Computed values

r2SCAN+rVV10 run on S6 Tl3 Tm1 Y2 (#12) finished: sulfur 3p band centre (filled states only, valence band top at zero) = -2.63 eV
r2SCAN+U+rVV10 run on Cl9 Mg2 Mn1 Tl3 (#164) finished: chlorine 3p band centre (filled states only, valence band top at zero) = -1.96 eV
r2SCAN+rVV10 run on Cd2 Cl7 Cs2 Tl1 (#139) finished: cadmium 4d band centre (filled states only, valence band top at zero) = -6.64 eV, electron occupation of the 3p subshell per chlorine atom = 5.7, chlorine 3p band centre (filled states only, valence band top at zero) = -1.22 eV
r2SCAN+rVV10 run on Au1 In5 Se8 (#5) finished: selenium 4p band centre (filled states only, valence band top at zero) = -3.10 eV
r2SCAN+rVV10 run on Au1 Cl12 Pb5 (#12) finished: chlorine 3p band centre (filled states only, valence band top at zero) = -2.79 eV
r2SCAN+rVV10 run on Bi1 Ce1 Rb2 Se4 (#10) finished: bismuth 6s band centre (filled states only, valence band top at zero) = -11.14 eV, electron occupation of the 6p subshell per bismuth atom = 2.2, electron occupation of the 4p subshell per selenium atom = 4.8, selenium 4p band centre (filled states only, valence band top at zero) = -2.71 eV
r2SCAN+rVV10 run on Tl4RhSbCl12 (P4/mmm) finished: antimony 5s band centre (filled states only, valence band top at zero) = -9.63 eV, electron occupation of the 5p subshell per antimony atom = 2.2, electron occupation of the 3p subshell per chlorine atom = 5.3, chlorine 3p band centre (filled states only, valence band top at zero) = -2.88 eV
r2SCAN+rVV10 run on Pa1 S6 Tl2 Y2 (#12) finished: protactinium 5f band centre (filled states only, valence band top at zero) = -1.32 eV, electron occupation of the 3p subshell per sulfur atom = 4.6, sulfur 3p band centre (filled states only, valence band top at zero) = -3.61 eV
r2SCAN+rVV10 run on In3 Np1 Sc2 Se6 (#12) finished: neptunium 5f band centre (filled states only, valence band top at zero) = -0.87 eV, electron occupation of the 4p subshell per selenium atom = 4.6, selenium 4p band centre (filled states only, valence band top at zero) = -3.37 eV
r2SCAN run on wittichenite-type Cu3SbS3 finished: sulfur 3p band centre (filled states only, valence band top at zero) = -4.16 eV
r2SCAN+rVV10 run on Cr1 K2 Sc1 Se4 (#10) finished: selenium 4p band centre (filled states only, valence band top at zero) = -2.20 eV
r2SCAN+rVV10 run on Cl3 Cs3 Ge2 I4 (#44) finished: iodine 5p band centre (filled states only, valence band top at zero) = -2.29 eV, electron occupation of the 3p subshell per chlorine atom = 5.5, chlorine 3p band centre (filled states only, valence band top at zero) = -3.26 eV
r2SCAN+rVV10 run on Ce1 Cl2 S2 (#12) finished: chlorine 3p band centre (filled states only, valence band top at zero) = -2.95 eV
r2SCAN+rVV10 run on As1 Bi1 Sn1 Sr2 (#11) finished: bismuth 6p band centre (filled states only, valence band top at zero) = -1.90 eV, electron occupation of the 4s subshell per arsenic atom = 1.7, arsenic 4s band centre (filled states only, valence band top at zero) = -10.05 eV, electron occupation of the 4p subshell per arsenic atom = 4.6, arsenic 4p band centre (filled states only, valence band top at zero) = -1.79 eV
r2SCAN+rVV10 run on In2 Se2 Te2 Zn1 (#1) finished: tellurium 5s band centre (filled states only, valence band top at zero) = -10.76 eV, electron occupation of the 5p subshell per tellurium atom = 4.5, tellurium 5p band centre (filled states only, valence band top at zero) = -2.17 eV, electron occupation of the 4p subshell per selenium atom = 4.7, selenium 4p band centre (filled states only, valence band top at zero) = -2.63 eV
r2SCAN+U+rVV10 run on Cl5 Co1 Pb1 Rb1 (#15) finished: cobalt 3d band centre (filled states only, valence band top at zero) = -3.25 eV, electron occupation of the 3p subshell per chlorine atom = 5.6, chlorine 3p band centre (filled states only, valence band top at zero) = -2.02 eV